Computed values

monoclinic MoS7TeW3 in Cm, ultrathin sheet, 2 ML | PBE+D3(BJ) | reciprocal of the direction-averaged inverse hole effective mass 1.203 m0
Li3AlGa2S6 in C2 | r²SCAN+D3(BJ)-ATM | reciprocal of the direction-averaged inverse hole effective mass 0.519 m0
monoclinic Bi2Ge2Te5 in Cm | GGA-PBE (remark: doubtful: the gap is so narrow that the bands may be inverted) | reciprocal of the direction-averaged inverse hole effective mass 0.240 m0
monoclinic Bi3SbTe6 in Cm, ultrathin sheet, 3 ML | rVV10 | reciprocal of the direction-averaged inverse hole effective mass 1.347 m0